Simulation summary

| crystal | symmetry | method | result |
|---|---|---|---|
| SrAu2(SO4)4 | C2/m, monoclinic | r2SCAN | absolute value of the nuclear quadrupole coupling constant of sulfur 7.86 MHz; highest zero-field quadrupole resonance frequency of the S nuclei 4.31 MHz |
| Ba2InO4 | I4/mmm, tetragonal | r2SCAN | orbital-resolved DOS at EF for Ba 5d (eV⁻¹ per Ba atom) 0.030; orbital-resolved DOS at EF for In 5s (eV⁻¹ per In atom) 0.004; orbital-resolved DOS at EF for In 5p (eV⁻¹ per In atom) 0.011; orbital-resolved DOS at EF for O 2p (eV⁻¹ per O atom) 0.58 |
| GaAl4P5 | Imm2 | r2SCAN | energy separation between the two highest valence bands 0.00 eV |
| Sn4SiSe6 | Cc, monoclinic | r2SCAN+rVV10 | first-neighbor distance r(Si–Se) 2.23 angstrom; first-neighbor distance r(Sn–Se) 2.67 angstrom |
| LaMg3As3 | Pnma | HSE06 | computed minimum direct energy gap 0.95 eV; computed E_gap with SO coupling 0.87 eV |
| Na2TmSbTe4 | P2/m | r2SCAN+rVV10 | formation energy -1.03 eV atom⁻¹ |
| (HBr)2(HI) | Cmc21 | r2SCAN+rVV10 | V/N 24.0 A^3/atom |
| Tl3Cu2PdF9 | C2, monoclinic | r2SCAN+U | computed minimum direct energy gap 1.84 eV; computed E_gap with SO coupling 1.69 eV |